Computed values

With r2SCAN, we obtain for orthorhombic Sr2Ga2S5 in Pbca an energy separation between the two highest valence bands of 0.00 eV.